{"compound": "GaAs", "system": "N substitutional on As adjacent to a Te substitutional on As, charge +1, Cs symmetry", "method": "PBEsol at r²SCAN's lattice", "mean bond length d_N–Ga from the defect N to its 4 nearest Ga atoms (64-atom host supercell, 1×1×1 k-mesh) [Å]": 2.065}